PET-OMat-S (machine-learned potential) predicts that Co2AlGa2 (space group P-3m1) has a volume of 14 Å³/atom.
PET-OMAD-S (machine-learned potential) predicts that Ga4AsBi3 (space group I-42m, no. 121) has a volume of 29 Å³/atom.
r2SCAN meta-GGA predicts that Sc2B3C (space group Imm2, no. 44) has a lowest optical phonon at the zone centre (negative if imaginary) of 287.4 cm⁻¹.
r2SCAN meta-GGA gives Zr4C3N (space group Cmmm, no. 65) a density of states within about 0.2 eV of the Fermi level of 0.175 states/eV per atom.